First-principles data

## wurtzite zinc monosulfide, (10-10)-plane biaxial strain: -0.75%
GGA-PBEsol results
min. optical phonon freq. at Γ (imag. as negative): 67.62 cm⁻¹
mean high-frequency relative permittivity: 5.989
directionally averaged long-wavelength refractive index: 2.447
measured: unstrained ZnS (phase not stated): electronic permittivity 5.07 (300 K); unstrained ZnS (sphalerite, F-43m): refractive index 2.368 (visible)

## BaSrTbTaO$_6$ in F-43m, No. 216
SevenNet-l3i5 (machine-learned potential) results
min. optical phonon freq. at Γ (imag. as negative): -145.9 cm⁻¹